DFT results

When the (110) surface of Pt4AuCu in P4/mmm (5.9 Å film) is calculated with DFT (PBEsol), the density of states N(E) averaged over approximately E_F ± 0.2 eV is 1.268 states/eV per atom.
When Nb2WMo4 in Fmm2 is calculated with DFT (r2SCAN), the lattice parameter a is 3.186 Å, the unit-cell parameter b is 4.521 Å and the lattice parameter c is 31.60 Å.
When Y replacing Sc (site 1 of 2) in MgSc₂GeO₆ in R3 (1 of 14 replaced) is calculated with PET-OMat-S (machine-learned potential), the substitution energy is 0.19 eV.
We ran DFT (r2SCAN) on the (100) surface plane of MgTiZn intermetallic in P4/nmm (thickness t = 7.9 Å) and found that its surface energy γ is 1.44 J m-2.
We ran DFT (PBEsol) on BeHgPb2S4 in P-42m (remark: doubtful: the cell and its end members may not have kept one structure) and found that its enthalpy of mixing ΔH_mix from the P4̄3m end members BeHg₃S₄ and BePb₃S₄ is 10.31 meV per atom.
We ran PET-OMat-S (machine-learned potential) on MgCd₃S₄ (magnesium cadmium sulfide) in P4̄3m and found that its bulk modulus is 54 GPa.
We ran r2SCAN+D3(BJ) on As replacing Se (site 3 of 3) in Mg₂CdSe₃ (magnesium cadmium selenide) in Cc (with 16.7% arsenic) (remark: doubtful: the moment doesn't fit the electron count, so bands are partly filled on this k-mesh) and found that its cell spin magnetic moment is 0.875 μB and its highest spin magnetic moment among all atomic sites is 0.265 μB.
We ran hybrid DFT (HSE06) on the (100) surface plane of FeRhNi₂ intermetallic in I4/mmm (thickness t = 7.1 Å) and found that its vacuum work function is 4.37 eV.
We ran DFT (r2SCAN) on a sheet of ZrSn2PtSe8 in C2 (2 layers) and found that its hole effective mass m_h* harmonically averaged over directions is 0.645 mₑ.
When MnFeCo₅ intermetallic in P2/m is calculated with DFT (r2SCAN) (remark: doubtful), the enthalpy of mixing ΔH_mix from the R3̄m end members Mn₂Co₅ and Fe₂Co₅ is -10.61 meV per atom.
We ran rev-vdW-DF2 on the neutral Pd vacancy in MgPdGa intermetallic in P6̄m2 (simulation box of 36 atoms) and found that its density of states N(E) averaged over approximately E_F ± 0.4 eV is 0.326 states/eV per atom.
When Zr3Co2PdAl3 in P-62m is calculated with MACE-MPA-0 (machine-learned potential), the heat of formation is -0.62 eV per atom.
We ran hybrid DFT (HSE06) on Ru₅Ni intermetallic in R32 and found that its density of states N(E) averaged over approximately E_F ± 0.2 eV is 0.726 states/eV per atom.
We ran DFT-LDA on neutral H at an interstitial site in La₂AsTe in R3̄m (simulation box of 28 atoms) and found that its density of states N(E) averaged over approximately E_F ± 0.4 eV is 0.409 states/eV per atom.
We ran DFT-LDA on the (100) surface plane of B₅N₄P in I4̄ (thickness t = 12.1 Å) and found that its ionization potential is 5.49 eV.
When P replacing N in FePdNi₂N (iron palladium nickel nitride) in P4/mmm (1 of 6 replaced) is calculated with SevenNet-0 (machine-learned potential), the substitution energy is -0.61 eV.
When Te replacing S (next to 2 Au) in LaAuS₂ (lanthanum gold sulfide) in Pc (1 of 16 replaced) is calculated with hybrid DFT (HSE06), the theoretical max. energy gap near E_F is 2.455 eV and the theoretical occupied-unoccupied gap is 2.455 eV.
When Cu replacing Zn in Mg₅AgZn₂ intermetallic in Fmmm (1 of 8 replaced) is calculated with DFT (PBEsol), the density of states N(E) averaged over approximately E_F ± 0.4 eV is 0.317 states/eV per atom.
We ran rev-vdW-DF2 on the (010) surface plane of SnGe₄Te₅ in Cm (thickness t = 6.3 Å) and found that its theoretical E_g^dir is 0.468 eV.
When ScMnFe₂C (scandium manganese iron carbide) in P4/mmm is calculated with hybrid DFT (HSE06), the density of states N(E) averaged over approximately E_F ± 0.4 eV is 0.321 states/eV per atom, the spin polarisation in the vicinity of the Fermi level is -31.05 % and the highest spin magnetic moment among all atomic sites is 3.592 μB.
When the (101̄0) surface plane of MgZn₂F₆ (magnesium zinc fluoride) in P3̄1m (thickness t = 13.3 Å) is calculated with vdW-DF3-opt2 (remark: doubtful: it includes the strain energy of another functional's geometry), the surface energy γ is 0.82 J m-2.
We ran DFT (r2SCAN) on I replacing Te (3-fold site) in BiTeO₄ in P1 (1 of 8 replaced) and found that its lattice parameter a is 5.623 Å, its unit-cell parameter b is 7.016 Å, its lattice parameter c is 10.05 Å, its average bond length at the dopant site (3 nearest neighbors) is 1.914 Å and its change in cell volume per atom is 1.111 %.
We ran DFT (PBEsol) on Cd₂SnPbP₄ (cadmium tin lead phosphide) in I4̄ and found that its aggregate shear-wave velocity V_S is 2.244 km s⁻¹ and its Debye temperature Θ_D from the average sound velocity is 252.6 K.
We ran PBEsol+SOC on Nd₂CN₂O₂ in P3̄m1 and found that its highest spin magnetic moment among all atomic sites is 2.791 μB and its magnitude of the largest atomic orbital magnetic moment is 1.656 μB.